Computed values

Task: estimate the GGA-PBEsol result for Fe5GaSn2 [#65] (remark: doubtful: the cell and its end members may not have kept one structure).
Answer: energy of mixing from Fe5Ga3 and Fe5Sn3 in the Cmmm structure 10.24 meV/atom